Task: estimate the RPBE//rev-vdW-DF2 result for the reaction Ru(C6H6)(chd)(g) → Ru(s) + 5/3 C6H6(g) + C2H4(g) (chd: 1,3-cyclohexadiene) (remark: this method missed its lab check, putting depositions too far uphill).
Answer: electronic reaction energy -1.24 eV, reaction free energy with each gas at 1 bar (200 °C) -2.60 eV, reaction free energy with each gas at 1 bar (300 °C) -2.86 eV and reaction free energy with each gas at 1 bar (400 °C) -3.12 eV

Q: What does optB88-vdW//rev-vdW-DF2 give for the reaction Rh(C2H4)2(acac)(g) + 5/2 H2(g) → Rh(s) + 2 C2H4(g) + 2 CO(g) + 3 CH4(g) (acac: acetylacetonate) (remark: this method missed its lab check, putting depositions too far uphill)?
A: The electronic reaction energy is 0.05 eV, the reaction free energy with each gas at 1 bar (200 °C) is -2.69 eV, the reaction free energy with each gas at 1 bar (300 °C) is -3.26 eV and the reaction free energy with each gas at 1 bar (400 °C) is -3.82 eV.

Task: estimate the RPBE//rev-vdW-DF2 result for the reaction MoCl5(g) + 5/2 HCOOH(g) → Mo(s) + 5/2 CO2(g) + 5 HCl(g) (remark: this method missed its lab check, putting depositions too far uphill).
Answer: electronic reaction energy 0.20 eV, reaction free energy with each gas at 1 bar (200 °C) -2.59 eV, reaction free energy with each gas at 1 bar (300 °C) -3.08 eV and reaction free energy with each gas at 1 bar (400 °C) -3.57 eV

Task: estimate the r²SCAN+rVV10//rev-vdW-DF2 result for the reaction Nb(N(CH3)2)5(g) + 2 SiH3N(CH3)2(g) → NbSi2(s) + 7 CH3NCH2(g) + 13/2 H2(g) (remark: this method missed its lab check, putting depositions too far uphill).
Answer: electronic reaction energy 8.57 eV, reaction free energy with each gas at 1 bar (200 °C) 0.25 eV, reaction free energy with each gas at 1 bar (300 °C) -1.20 eV and reaction free energy with each gas at 1 bar (400 °C) -2.67 eV

Task: estimate the rev-vdW-DF2 result for the reaction Ir(MeCp)(cod)(g) + 75/2 H2O2(g) → Ir(s) + 14 CO2(g) + 47 H2O(g) (cod: 1,5-cyclooctadiene) (remark: this method missed its lab check, putting depositions too far uphill).
Answer: electronic reaction energy -116.04 eV, reaction free energy with each gas at 1 bar (200 °C) -131.61 eV, reaction free energy with each gas at 1 bar (300 °C) -134.69 eV and reaction free energy with each gas at 1 bar (400 °C) -137.68 eV

Q: What does r²SCAN+rVV10//rev-vdW-DF2 give for the reaction Co(acac)2(g) + 2 SiH3CH3(g) → CoSi2(s) + 2 C2H4(g) + 2 C2H2(g) + 4 CO(g) + 7 H2(g) (acac: acetylacetonate) (remark: this method missed its lab check, putting depositions too far uphill)?
A: The electronic reaction energy is 12.82 eV, the reaction free energy with each gas at 1 bar (200 °C) is 3.44 eV, the reaction free energy with each gas at 1 bar (300 °C) is 1.79 eV and the reaction free energy with each gas at 1 bar (400 °C) is 0.14 eV.